Q: What does r2SCAN on r2SCAN+rVV10 geometries give for the reaction Si-N + H2O → Si-OH + H-N of one molecule with one Si-N bond in glassy Si4O5N2 (mean from a sample of 3 typical bonds) (remark: barely checked against measurements; a learned potential made the glass; probably about 0.2 eV too low, to judge by coupled cluster on molecules; at some sites the attacked bond doesn't fully break; at some sites a higher saddle may lie on the way)?
A: The transition-state energy (relative to the free gas and the empty glass) is 1.57 eV.

Q: What does optB88-vdW//r2SCAN+rVV10 give for the reaction Ru(PhEt)(Et-chd) → C16H21Ru* + H* (by C-H scission; Ru(PhEt)(Et-chd) = (1-ethyl-1,4-cyclohexadiene)(ethylbenzene)ruthenium) on OH-terminated a-WO3 (4.1 OH/nm²) as a model for tungsten native oxide (1.46 nm² supercell) (remark: r2SCAN+rVV10 missed its lab check on barriers; a lower path may exist; one patch of a glass that a learned potential made; the path was followed in a higher electronic state)?
A: The transition-state energy (relative to the separated reactants) is 0.01 eV.

Task: estimate the optB88-vdW//r2SCAN+rVV10 result for the reaction Mo(cht)(CO)3 → Mo(cht)(CO)2* + CO* (Mo(cht)(CO)3 = tricarbonyl(cycloheptatriene)molybdenum) on bare ruthenium(0001) (1.01 nm² supercell) (remark: r2SCAN+rVV10 missed its lab check on barriers; a higher saddle may lie on the way; a lower path may exist).
Answer: transition-state energy (relative to the separated reactants) -3.54 eV

Task: estimate the r2SCAN+rVV10 result for the reaction RuO4 → RuO3* + O* at a full inhibitor layer of (dimethylamino)dimethyl(octyl)silane (bound by SiMe2(nOct)(NMe2) → SiC12H28N* + ½ H2; 1.3 per nm²), less one molecule per cell, on bare copper(111) (1.48 nm² supercell) (remark: not checked against measurements).
Answer: transition-state energy (relative to the separated reactants) -3.16 eV, activation barrier (from the adsorbed state) 0.76 eV, shift of the transition-state energy by the inhibitor (inhibited less uninhibited surface, each at its best site) -0.35 eV and reaction energy (from the separated reactants to the adsorbed products) -3.43 eV

Q: What does r2SCAN+rVV10 give for the reaction [CHO2]* + Mo(CO)6 → [CHO2]Mo(CO)5* + CO at a full inhibitor layer of HCOOH (bound by HCOOH + OH* → CHO2* + H2O; 4.1 per nm²), less one molecule per cell, on a-SiO2 (4.1 OH/nm²) (1.45 nm² supercell) (remark: not checked against measurements; from a constrained structure, not a true saddle; one patch of a glass that a learned potential made; the slab has a lower form)?
A: The transition-state energy (relative to the separated reactants) is 0.66 eV and the activation barrier (from the adsorbed state) is 1.55 eV.

Task: estimate the optB88-vdW//r2SCAN+rVV10 result for the reaction HfCl4 → HfCl3* + Cl* at a full inhibitor layer of (dimethylamino)trimethylsilane (bound by SiMe3(NMe2) + H* → SiC3H9* + C2H7N; 2.5 per nm²), less one molecule per cell, on a-HfO2 (6.7 OH/nm²) (1.19 nm² supercell) (remark: not checked against measurements; an unconfirmed saddle; one patch of a glass that a learned potential made).
Answer: transition-state energy (relative to the separated reactants) -1.47 eV, activation barrier (from the adsorbed state) 0.90 eV and shift of the transition-state energy by the inhibitor (inhibited less uninhibited surface, each at its best site) 0.53 eV

Task: estimate the r2SCAN+rVV10 result for the reaction RuCp2 → C10H9Ru* + H* (by C-H scission, on the surface's metal atoms; RuCp2 = bis(cyclopentadienyl)ruthenium) at a full inhibitor layer of ethanol (bound by EtOH → C2H5O* + ½ H2; 6.7 per nm²) on bare TiN(100) (1.78 nm² cell) (remark: not checked against measurements; from a constrained structure, not a true saddle).
Answer: transition-state energy (relative to the separated reactants) 2.55 eV, activation barrier (from the adsorbed state) 3.05 eV and shift of the transition-state energy by the inhibitor (inhibited less uninhibited surface, each at its best site) 1.80 eV

Q: What does r2SCAN+rVV10 give for the reaction HfCl4 → HfCl3* + Cl* on hydroxylated monoclinic ZrO2(-111), with 4.5 bridging OH per nm² (1.33 nm² cell) (remark: this method missed its lab check on barriers; an unconfirmed saddle; the saddle may be that of another motion)?
A: The transition-state energy (relative to the separated reactants) is -2.12 eV.